First-principles data

| Compound | Symmetry | Functional | Calculated Eg [eV] |
|---|---|---|---|
| tetragonal FeCaNa₂O₄ | #82 | hybrid DFT (HSE06) | 3.14 |
| RhIrZnSn | F-43m | hybrid DFT (HSE06) | 0.00 |